The point defect O(N) (site 2 of 2) in Ta5NbN3 (Cm) (site fraction 1/9) was studied in r2SCAN+D3(BJ)-ATM (remark: doubtful: it includes the strain energy of another functional's geometry), where its ΔE_sub equals -0.32 eV.
Co substituting for Ni in Ni (Fm-3m) (1 in 27) was studied in MACE-MPA-0 (machine-learned potential), where its ΔE_sub equals -0.01 eV.
The point defect Cd(In) in InAlN2 (Pmc21) (biaxially strained by +0.8% in the ordered crystal's own (001) plane, 1 out of 8) was studied in PET-OMat-S+D3(BJ) (machine-learned potential), where its ΔE_sub equals 1.69 eV.
Within LDA, the point defect P(C) (next to 4 Nb and 2 Ta) in Ta2NbC3 (I4/mmm) (site fraction 1/15) (remark: doubtful: it includes the strain energy of another functional's geometry) is found to have a ΔE_sub of 1.68 eV.
Within optB88-vdW, the point defect Sn(Sb) (next to 1 Al and 3 Ga) in InGa2Al2Sb5 (R3m) (site fraction 1/20) (remark: doubtful: it includes the strain energy of another functional's geometry) is found to have a ΔE_sub of 0.69 eV.
Within r2SCAN, Pd substituting for Sn in anatase-type SnO2 (I41/amd) (1 in 10) (remark: doubtful: it includes the strain energy of another functional's geometry) is found to have a ΔE_sub of 4.99 eV.
Within PBEsol, the point defect B(C) (next to 6 Zr) in Zr3NbC4 (R-3m) (site fraction 1/16) is found to have a ΔE_sub of 1.05 eV.
Within r2SCAN, the point defect Bi(Mo) (site 1 of 4) in Mo4S5Se3 (P3m1) (site fraction 1/12) (remark: doubtful: it includes the strain energy of another functional's geometry) is found to have a ΔE_sub of 5.65 eV.
The point defect Zr(Nb) in HfNbCN (R3m) (site fraction 1/7) was studied in PBE (remark: doubtful: it includes the strain energy of another functional's geometry), where its ΔE_sub equals -1.09 eV.
The point defect In(Ga) (site 1 of 4) in GaAlP2 (P1) (site fraction 1/8) was studied in PET-MAD-S 1.6 (machine-learned potential), where its ΔE_sub equals 0.45 eV.
Within PBE, the point defect P(S) (site 1 of 3) in W4Se5S3 (Cm) (site fraction 1/6) (remark: doubtful: it includes the strain energy of another functional's geometry) is found to have a ΔE_sub of 1.65 eV.
The point defect Ga(Si) (site 2 of 2) in GeSi3O8 (Cmmm) (site fraction 1/6) was studied in LDA (remark: doubtful: it includes the strain energy of another functional's geometry), where its ΔE_sub equals 4.68 eV.